Calculated properties

The reaction In* + 3 F* + SiCl4(g) → In vacancy + InF2Cl(g) + SiFCl3(g) at a top In atom (originally bonded to 6 F) on InF3(01-12) slab (1.17 nm² surface cell) was studied in r2SCAN+rVV10 (remark: this method missed its lab check on which materials etch), where its ΔE_overall per atom removed equals 3.89 eV. The etch reaction CuCl2(s) + 2 Hhfac(g) → Cu(hfac)2(g) + 2 HCl(g) of bulk CuCl2 (space group C2/m) was studied in r2SCAN+rVV10, where its ΔE_overall per atom removed equals 1.31 eV.